Simulation summary

wurtzite AlN in P63mc, Ge on Al's site next to Ge on Al's site, charge -1, spin 1/2, about Cs symmetry, nucleus: N with 3 Al at 1.87 to 1.91 Å and 1 Ge at 2.01 Å, 2.01 Å from the atom with the most spin, mean of 2 alike by r²SCAN on HSE06 geometries (remark: this charge is never the stable one) => C_Q(¹⁴N) 1.40 MHz, net spin within the atom's Voronoi cell 0.115 electrons
wurtzite GaN, Mn_Ga-N_i associate, charge -1, spin 2, about Cs symmetry, nucleus: N with 1 N at 1.41 Å, 2 Ga at 1.85 to 2.02 Å and 1 Mn at 1.92 Å, part of the defect, 1.92 Å from the atom with the most spin, mean of 2 alike by r²SCAN on HSE06 geometries => C_Q(¹⁴N) 3.64 MHz, net spin within the atom's Voronoi cell -0.074 electrons